DFT results

product complex of the gas-phase silylation Mo(CH2CHCH2)Cp(CO)2 + SiHCl3 → Mo(SiCl3)Cp(CO)2 + CH3CHCH2, singlet state by PW6B95-D3(BJ)//ωB97X-D3(BJ) (remark: not checked against measurements) → enthalpy relative to the separated reactants at 298 K -56.8 kJ mol⁻¹
S(O)2(OH)(OOH) + Ge(OH)(GeH3)3 → H2SO4 + Ge(OH)(GeH3)2(OGeH3) (in water), 1 molar in pure water, molecules treated as undissociated, explicit solvent omitted by r²SCAN-D4/SMD//B3LYP-D4 (remark: checked against only a few measurements) → Gibbs free energy change for the reaction at 25 °C -371.7 kJ mol⁻¹
t-ZrO2 (101) slab in vacuum (P42/nmc, 6 cation layers), indexed on a 3.6 × 3.6 × 5.2 Å cell, bare, doped with 1 La for Zr and 1 F for O per 45 Å² cell, dopants in the middle layers by r²SCAN on r²SCAN+rVV10 geometries (remark: not checked against measurements) → La incorporation energy from hexagonal La2O3 and HF with monoclinic ZrO2 and H2O formed -0.784 eV per La, magnitude of the doping-induced change in the vacuum-level step 0.22 eV
amorphous In-Zn-O with In:Zn = 1:3, In atom (bonded to 5 O; to 6 O without the defect; 2.75 Å from the defect) at two interstitial H from a split H2 (charge 0; as one H on metal and a hydroxyl; the metals nearest to either H are Zn at 1.6 Å, Zn at 1.7 Å, Zn at 2.5 Å, Zn at 2.5 Å and In at 2.7 Å) by r²SCAN (remark: not checked against measurements; a learned potential made the glass; includes a lasting rearrangement of the glass; with the core hole its sign may differ) → In 1s BE shift (initial state only) vs. mean In BE of the defect-free film -0.04 eV, initial-state In 1s core-level binding energy shift relative to the same atom in the defect-free structure -0.11 eV